{"formula": "α-cristobalite SiO2(101) terminated by 4.9 non-geminal single silanol groups per nm²", "case": "reaction O-H* + SiH3(NiPr2) → O-SiH3* + HNiPr2 (first ligand exchange), 1.63 nm² slab cell", "xc": "HSE06-D3(BJ)//r2SCAN+rVV10", "remark": "not checked against measurements", "adsorption energy before reaction (negative if bound) [eV]": -0.85, "reaction energy (from the separated reactants to the separated products) [eV]": -0.78, "reaction energy (from the separated reactants to the adsorbed products, before desorption) [eV]": -1.22, "desorption energy of the gaseous product [eV]": 0.44}
{"formula": "Cl/Si(001)-(2×1), Cl-covered everywhere but the reaction site", "case": "reaction H2Se(g) → SeH* + H* (dissociative adsorption) at the two atoms of one dimer (bare Si and bare Si), 2.36 nm² slab cell", "xc": "HSE06-D3(BJ)//r2SCAN+rVV10", "remark": "not checked against measurements", "adsorption energy before reaction (negative if bound) [eV]": -1.36, "reaction energy (from the separated reactants to the product) [eV]": -2.98}